Computed values

According to LAK ΔSCF on r2SCAN geometries, a metal with a share of the trapped electrons at an O vacancy holding one H (charge -1; with two electrons trapped on metals) in amorphous InGaZnO4 quenched at 270 K/ps (remark: not checked against measurements; a learned potential made the glass; most sites may ionize in a larger cell; most sites include a lasting rearrangement of the glass; most sites are probably less stable than at charge +1) has a 1σ spread of the Zn 2p core-level binding-energy shift over 11 sites where that atom is Zn of 0.46 eV.